r²SCAN+rVV10 gives kesterite CZTS a highest hole effective mass in any crystal direction of 0.86 m0, a splitting between the top two valence bands at the VBM of 0.07 eV, a minimum interband spacing to the next-higher band over near-edge electron states of 1.51 eV, a minimum VB1–VB2 splitting over states near the VBM of 0.00 eV, an average effective mass of the heavier carrier of 0.82 m0 and an e–h directional contrast of 1.1.
r2SCAN meta-GGA predicts that calcium orthostannate (Ca2SnO4) (space group Pbam, #55) has a highest hole effective mass in any crystal direction of 4.16 m0, a splitting between the top two valence bands at the VBM of 0.05 eV, a minimum interband spacing to the next-higher band over near-edge electron states of 1.30 eV, a minimum VB1–VB2 splitting over states near the VBM of 0.00 eV, an abs(Ec↑ − Ec↓) of 0.00 eV and a splitting between the spin-up and spin-down valence band maxima of 0.00 eV.
r2SCAN meta-GGA predicts that Ruddlesden-Popper barium orthoplumbate (space group I4/mmm, #139) has a highest hole effective mass in any crystal direction of 2.17 m0, a splitting between the top two valence bands at the VBM of 0.05 eV, a minimum interband spacing to the next-higher band over near-edge electron states of 2.87 eV and a minimum VB1–VB2 splitting over states near the VBM of 0.00 eV.
r2SCAN meta-GGA gives PbZrAs2O8 (space group C2/m, #12) a highest hole effective mass in any crystal direction of 4.17 m0, a splitting between the top two valence bands at the VBM of 0.53 eV, a minimum interband spacing to the next-higher band over near-edge electron states of 0.63 eV and a minimum VB1–VB2 splitting over states near the VBM of 0.22 eV.
r²SCAN+rVV10 predicts that vacancy-ordered double perovskite HfRb2Br6 has a highest hole effective mass in any crystal direction of 1.48 m0, a splitting between the top two valence bands at the VBM of 0.00 eV, a minimum interband spacing to the next-higher band over near-edge electron states of 0.00 eV, a minimum VB1–VB2 splitting over states near the VBM of 0.00 eV, an abs(Ec↑ − Ec↓) of 0.00 eV and a splitting between the spin-up and spin-down valence band maxima of 0.00 eV.
r²SCAN+rVV10 gives Pd3Rb2Se4 (space group Fmmm, #69) a highest hole effective mass in any crystal direction of 4.33 m0, a splitting between the top two valence bands at the VBM of 0.39 eV, a minimum interband spacing to the next-higher band over near-edge electron states of 0.50 eV, a minimum VB1–VB2 splitting over states near the VBM of 0.26 eV and an average effective mass of the heavier carrier of 1.54 m0.
r²SCAN+rVV10 predicts that Pt2NiK2Te4 (space group Fmmm, #69) has a highest hole effective mass in any crystal direction of 4.52 m0, a splitting between the top two valence bands at the VBM of 0.54 eV, a minimum interband spacing to the next-higher band over near-edge electron states of 0.27 eV, a minimum VB1–VB2 splitting over states near the VBM of 0.41 eV and an average effective mass of the heavier carrier of 0.63 m0.
r2SCAN meta-GGA predicts that barium oxide (BaO) (space group Cmcm, #63) has a highest hole effective mass in any crystal direction of 2.60 m0, a splitting between the top two valence bands at the VBM of 0.26 eV, a minimum interband spacing to the next-higher band over near-edge electron states of 0.59 eV, a minimum VB1–VB2 splitting over states near the VBM of 0.14 eV, an abs(Ec↑ − Ec↓) of 0.00 eV and a splitting between the spin-up and spin-down valence band maxima of 0.00 eV.